## hexagonal MoSSe in P-6m2, no. 187, (0001) in-plane biaxial strain of -1.5%
PET-OMat-S+D3(BJ) (machine-learned potential) results
volume per atom: 18 Å³ per atom

## Sn2Zn3SSe4 in Cm
MACE-MPA-0 (machine-learned potential) results
remark: without LO-TO splitting
ω_max(Γ): 267 cm^-1

## monoclinic Mg3Co2Ga7 in C2/c, no. 15
GGA-PBE results
magnetic moment: 0.0 μ_B/atom

## wurtzite silicon carbide, +3% biaxial (0001) strain at constant perpendicular cell length
HSE results
calculated Eg^dir: 4.707 eV
expt.: unstrained SiC (cubic, F-43m): smallest direct gap = 6.0 eV (300 K)